Simulation summary

Calculations on the etch step (*Ge)GeH2F + HF(g) → *GeH + GeH2F2(g) (HF breaking the last Ge-Ge back bond) on Ge(111), with one H on each top Ge atom (1.25 nm² cell) with HSE06-D3(BJ)//r²SCAN+rVV10 (remark: its k-points omit Γ, so the gap may be too wide) yield a theoretical thin-slab bandgap (before the etch step, surface states included) of 1.82 eV, an E_HOMO − E_vac of the slab before reaction of -5.00 eV, a lowest unoccupied level of the slab relative to the vacuum level before reaction of -3.18 eV, a theoretical energy gap Eg of the thin slab with its surface states at the transition state of 1.83 eV, a theoretical Eg (thin slab with surface states, after the step, any gaseous product desorbed) of 1.82 eV and an E_HOMO of the reacted slab (E_vac = 0, any gas product removed) of -4.87 eV.
With HSE06-D3(BJ)//r²SCAN+rVV10, we obtain for the reaction O-AlBr2* + H2O → O-AlBr(OH)* + HBr (co-reactant's ligand exchange; following O-H* + AlBr3 → O-AlBr2* + HBr; the grafted Al is bonded to one O and one OH of the surface) on (101)-oriented alpha-cristobalite SiO2 with a silanol number of 4.9 OH/nm2 (all single silanols) (1.63 nm² supercell) (remark: the saddle covers only part of the step) a theoretical band gap Eg of the thin slab with surface states at the transition-state geometry of 5.56 eV.
Calculations on the reaction N-Ta(NMe2)4* + NH3 + NH3 → N-Ta(NH2)(NMe2)3* + HNMe2 + NH3 (co-reactant's ligand exchange; following N-H* + Ta(NMe2)5 → N-Ta(NMe2)4* + HNMe2; the grafted Ta is bonded to one NH of the surface) on β-Si3N4(0001) functionalized with 6.0 NH2 and 6.0 NH per square nanometer (1.50 nm² supercell) with r²SCAN+rVV10 yield a theoretical electronic gap of the thin slab model with its surface states prior to the reaction step of 3.41 eV and a theoretical thin-slab Eg including surface states after reaction and desorption of any gaseous byproduct of 3.33 eV.
With HSE06-D3(BJ)//r²SCAN+rVV10, we obtain for the reaction O-H* + AlBr3 → O-AlBr2* + HBr (first ligand exchange) on hydroxylated monoclinic HfO2(-111), with 2.3 terminal OH and 2.3 bridging OH per nm² (1.31 nm² cell) a theoretical electronic gap of the thin slab model with its surface states prior to the reaction step of 5.93 eV, an E_HOMO − E_vac of the slab before the reaction step of -7.75 eV and a slab LUMO energy relative to vacuum before the reaction step of -1.82 eV.